Computed values

Compound, Case, Theory, Remark, Result
the reaction MoF6* → MoF5* + F* on Si-terminated tetragonal MoSi2(112) precovered with 14.5 F per nm², 1.24 nm² cell, rev-vdW-DF2, "this method missed its lab check on clean surfaces' barriers; the surface itself rearranges; the layer rearranges into a lower form than its reference; an adsorbed state may be short-lived; it may split as it lands; the layer has a lower arrangement that the search missed; counts from the reactant's rearranged layer; the top may be too high, as its layer is in a higher form than the reactant's; may include a further rebuilding of the surface; no saddle was found on the path", maximum of the proposed path's energy profile (separately adsorbed products set to zero) 0.62 eV
Al(CH3)3* → Al(CH3)2* + CH3* on Al/Ir-terminated IrAl(110) with 15.6 Ir/nm² preadsorbed, surface cell area 1.02 nm², optB88-vdW//rev-vdW-DF2, "the same calculation in rev-vdW-DF2 missed its lab check on clean surfaces' barriers; an adsorbed state may be short-lived; no saddle, as the path falls straight to the products; a reactant or product has no intact minimum", maximum of the proposed path's energy profile (separately adsorbed products set to zero) 0.31 eV
the reaction N2O* → N2* + O* on Rh(111) precovered with 1.9 (EtCp) per nm², 1.57 nm² cell, RPBE//rev-vdW-DF2, no saddle was found on the path; the top lies below the separated reactants or products, "maximum of the proposed path's energy profile (separately adsorbed products set to zero) 2.57 eV; maximum energy along the proposed reaction path, relative to the gas-phase reactant 0.26 eV"
the reaction WO2* → WO* + O* on Si-terminated tetragonal WSi2(112) precovered with 12.1 O per nm², 1.24 nm² cell, rev-vdW-DF2, "this method missed its lab check on clean surfaces' barriers; the surface itself rearranges; the layer rearranges into a higher form than its reference, and a lower one may exist; may include a further rebuilding of the surface; no saddle, and the path may rise further", maximum of the proposed path's energy profile (separately adsorbed products set to zero) 0.70 eV
Si2H6(ads) → 2 SiH3(ads) on NbSi2(10-12) (Si-terminated) with a preadsorbed I coverage of 5.2 nm⁻², surface cell area 1.53 nm², RPBE//rev-vdW-DF2, "the layer rearranges into a higher form than its reference, and a lower one may exist; an adsorbed state may be short-lived; no saddle, and the path may rise further", maximum of the proposed path's energy profile (separately adsorbed products set to zero) 2.72 eV
"elementary step Si2H6* → SiH3SiH2* + H* on CoSi(100) (Co/Si termination, CO precoverage 3.4 nm⁻²)", surface cell area 1.17 nm², RPBE//rev-vdW-DF2, no saddle was found on the path, "maximum of the proposed path's energy profile (separately adsorbed products set to zero) 0.47 eV; maximum energy along the proposed reaction path, relative to the gas-phase reactant -1.24 eV"
the reaction O3* → O2* + O* on Ir(211) precovered with 1.6 hfac per nm², "1.82 nm² cell, hfac: hexafluoroacetylacetonate", r²SCAN+rVV10//rev-vdW-DF2, "the same calculation in rev-vdW-DF2 missed its lab check on clean surfaces' barriers; a stray imaginary mode, so a lower structure may lie near; no saddle was found on the path", "maximum of the proposed path's energy profile (separately adsorbed products set to zero) 3.11 eV; maximum energy along the proposed reaction path, relative to the gas-phase reactant -3.90 eV"
the reaction Si2H6* → SiH3SiH2* + H* on Si-terminated TaSi2(10-12) precovered with 9.2 Cl per nm², 1.53 nm² cell, optB88-vdW//rev-vdW-DF2, "the same calculation in rev-vdW-DF2 missed its lab check on clean surfaces' barriers; the surface itself rearranges; the layer rearranges into a higher form than its reference, and a lower one may exist; the layer has a lower arrangement that the search missed; counts from the reactant's rearranged layer; the top may be too high, as its layer is in a higher form than the reactant's; may include a further rebuilding of the surface; the layer is metastable; no saddle was found on the path", maximum of the proposed path's energy profile (separately adsorbed products set to zero) 1.03 eV
fragmentation of surface-bound Si3H8 into SiH3SiH2 and SiH3 adsorbates on Si-terminated Mo3Si(110) after preadsorption of 5.9 × 10¹⁴ I atoms/cm², surface cell area 1.35 nm², rev-vdW-DF2, "this method missed its lab check on clean surfaces' barriers; an adsorbed state may be short-lived; the layer rearranges into a higher form than its reference, and a lower one may exist; no saddle, and the path may rise further", maximum of the proposed path's energy profile (separately adsorbed products set to zero) 1.08 eV